First-principles data

Compound, Space group, Method, Remark, Elastic stiffness C11 [GPa], Elastic stiffness C12 [GPa], Elastic stiffness C13 [GPa], Elastic stiffness C33 [GPa], Elastic stiffness C44 [GPa], Elastic stiffness C66 [GPa]
tetragonal AgIn₂Ga₉, "P4/mmm, No. 123", r2SCAN, elastically unstable, 74.0, 46.1, 46.0, 53.5, -1.1, 12.0